Simulation summary

wz-AlN with a cation-site B concentration of 8.33%, (0001) film, biaxial strain ε = +3%, one quasi-random cation arrangement in an Al44B4N48 cell by r2SCAN+rVV10 (remark: this method missed its lab check) → electromechanical coupling factor kt² 14.3 %
wurtzite GaN with Lu on 33.3% of the cation sites, (0001) film at +1% biaxial strain, one quasi-random Ga32Lu16N48 cell by r2SCAN+rVV10 (remark: not checked against measurements) → electromechanical coupling factor kt² 14.2 %
wz-Al0.75Sc0.25N with a cation-site Gd concentration of 4.17%, fully relaxed Al34Sc12Gd2N48 supercell, one special quasi-random structure by LDA (remark: the same calculation in r2SCAN+rVV10 missed its lab check) → electromechanical coupling factor kt² 18.4 %
wurtzite ZnO co-doped with Li (16.7% of cation sites) and Sc (16.7% of cation sites), fully relaxed Zn32Li8Sc8O48 supercell, one special quasi-random structure by PBEsol (remark: not checked against measurements) → electromechanical coupling factor kt² 26.2 %
wurtzite GaN with Sc on 41.7% of the cation sites, (0001) film at -2% biaxial strain, one quasi-random Ga28Sc20N48 cell by r2SCAN+rVV10 (remark: not checked against measurements) → electromechanical coupling factor kt² 5.1 %
wurtzite ZnO with Mg on 4.17% of the cation sites, stress-free, one quasi-random Zn46Mg2O48 cell by HSE06 (remark: not checked against measurements) → electromechanical coupling factor kt² 7.5 %
wz-AlN with Sc on 25% of all cation sites, added plane by plane to adjacent (0001) layers, fully relaxed Al36Sc12N48 supercell by r2SCAN (remark: the same calculation in r2SCAN+rVV10 missed its lab check) → electromechanical coupling factor kt² 6.0 %
Zn-doped wurtzite AlN with 12.5% cation substitution and compensating N vacancies on 4.17% of N sites, fully relaxed Al42Zn6N46 supercell, one special quasi-random structure by r2SCAN (remark: the same calculation in r2SCAN+rVV10 missed its lab check) → electromechanical coupling factor kt² 6.5 %
wurtzite ZnO, (0001) film at -3% biaxial strain by r2SCAN (remark: not checked against measurements) → electromechanical coupling factor kt² 3.8 %
wurtzite AlN co-doped with Zn (8.33% of cation sites) and Hf (8.33% of cation sites), (0001) film, biaxial strain ε = -3%, one quasi-random cation arrangement in an Al40Zn4Hf4N48 cell by r2SCAN (remark: the same calculation in r2SCAN+rVV10 missed its lab check) → electromechanical coupling factor kt² 3.6 %
wz-AlN with a cation-site Sc concentration of 50%, (0001) film, biaxial strain ε = +2%, one quasi-random cation arrangement in an Al24Sc24N48 cell by r2SCAN+rVV10 (remark: this method missed its lab check) → electromechanical coupling factor kt² 54.2 %
wurtzite GaN co-doped with Zn (33.3% of cation sites) and Nb (16.7% of cation sites), fully relaxed Ga24Zn16Nb8N48 supercell, one special quasi-random structure by LDA (remark: not checked against measurements) → electromechanical coupling factor kt² 7.6 %
wurtzite Al0.67Sc0.33N co-doped with Mg (4.17% of cation sites) and Ti (4.17% of cation sites), fully relaxed Al28Sc16Ti2Mg2N48 supercell, one special quasi-random structure by r2SCAN+rVV10 (remark: this method missed its lab check) → electromechanical coupling factor kt² 24.3 %
wz-ZnO with a cation-site Mg concentration of 41.7%, fully relaxed Zn28Mg20O48 supercell, one special quasi-random structure by r2SCAN+rVV10 (remark: not checked against measurements) → electromechanical coupling factor kt² 14.3 %
wz-GaN with a cation-site B concentration of 12.5%, fully relaxed Ga42B6N48 supercell, one special quasi-random structure by HSE06 (remark: not checked against measurements; functionals disagree widely) → electromechanical coupling factor kt² 0.3 %
wurtzite GaN co-doped with Zn (4.17% of cation sites) and Zr (4.17% of cation sites), fully relaxed Ga44Zn2Zr2N48 supercell, one special quasi-random structure by r2SCAN+rVV10 (remark: not checked against measurements) → electromechanical coupling factor kt² 2.2 %
wurtzite GaN co-doped with Mg (25% of cation sites) and Ge (25% of cation sites), fully relaxed Ga24Mg12Ge12N48 supercell, one special quasi-random structure by r2SCAN (remark: not checked against measurements) → electromechanical coupling factor kt² 2.5 %
wz-AlN with a cation-site Lu concentration of 33.3%, fully relaxed Al32Lu16N48 supercell, one special quasi-random structure by PBEsol (remark: the same calculation in r2SCAN+rVV10 missed its lab check) → electromechanical coupling factor kt² 17.5 %
wurtzite GaN co-doped with Mg (8.33% of cation sites) and Ge (8.33% of cation sites), fully relaxed Ga40Mg4Ge4N48 supercell, one special quasi-random structure by LDA (remark: not checked against measurements) → electromechanical coupling factor kt² 2.0 %
Mg,O-codoped wurtzite AlN with 4.17% of the cation sites occupied by Mg and 4.17% of the anion sites by O, fully relaxed Al46Mg2N46O2 supercell, one special quasi-random structure by LDA (remark: the same calculation in r2SCAN+rVV10 missed its lab check) → electromechanical coupling factor kt² 8.7 %
wurtzite AlN co-doped with Ga (4.17% of cation sites) and Lu (4.17% of cation sites), fully relaxed Al44Ga2Lu2N48 supercell, one special quasi-random structure by HSE06 (remark: the same calculation in r2SCAN+rVV10 missed its lab check) → electromechanical coupling factor kt² 7.5 %
wurtzite GaN with Gd on 16.7% of the cation sites, stress-free, one quasi-random Ga40Gd8N48 cell by HSE06 (remark: not checked against measurements) → electromechanical coupling factor kt² 4.3 %
wurtzite GaN co-doped with Li (4.17% of cation sites) and Hf (8.33% of cation sites), fully relaxed Ga42Hf4Li2N48 supercell, one special quasi-random structure by r2SCAN (remark: not checked against measurements) → electromechanical coupling factor kt² 2.6 %
wurtzite ZnO co-doped with Li (16.7% of cation sites) and Y (16.7% of cation sites), fully relaxed Zn32Li8Y8O48 supercell, one special quasi-random structure by HSE06 (remark: not checked against measurements) → electromechanical coupling factor kt² 12.4 %
wurtzite AlN co-doped with Zn (33.3% of cation sites) and V (16.7% of cation sites), fully relaxed Al24Zn16V8N48 supercell, one special quasi-random structure by HSE06 (remark: the same calculation in r2SCAN+rVV10 missed its lab check) → electromechanical coupling factor kt² 4.5 %
wz-AlN with a cation-site La concentration of 33.3%, (0001) film, biaxial strain ε = -2%, one quasi-random cation arrangement in an Al32La16N48 cell by PBEsol (remark: the same calculation in r2SCAN+rVV10 missed its lab check) → electromechanical coupling factor kt² 1.9 %
wz-AlN with a cation-site Yb concentration of 16.7%, fully relaxed Al40Yb8N48 supercell, one special quasi-random structure by r2SCAN (remark: the same calculation in r2SCAN+rVV10 missed its lab check) → electromechanical coupling factor kt² 10.5 %
wurtzite AlN with Zn on 16.7% of the cation sites and Ge on 16.7% of the cation sites, stress-free, one quasi-random Al32Zn8Ge8N48 cell by r2SCAN (remark: the same calculation in r2SCAN+rVV10 missed its lab check) → electromechanical coupling factor kt² 3.3 %
wurtzite GaN with Ca on 12.5% of the cation sites and Sn on 12.5% of the cation sites, stress-free, one quasi-random Ga36Ca6Sn6N48 cell by PBEsol (remark: not checked against measurements; the gap is narrow, which makes responses unsure) → electromechanical coupling factor kt² 3.5 %
wurtzite AlN co-doped with Mg (25% of cation sites) and Ta (12.5% of cation sites), (0001) film, biaxial strain ε = 0%, one quasi-random cation arrangement in an Al30Mg12Ta6N48 cell by r2SCAN+rVV10 (remark: this method missed its lab check) → electromechanical coupling factor kt² 15.4 %
P6_3mc GaN, unstrained by r2SCAN (remark: not checked against measurements) → electromechanical coupling factor kt² 1.4 %
wurtzite GaN with La on 8.33% of the cation sites, stress-free, one quasi-random Ga44La4N48 cell by r2SCAN+rVV10 (remark: not checked against measurements) → electromechanical coupling factor kt² 2.2 %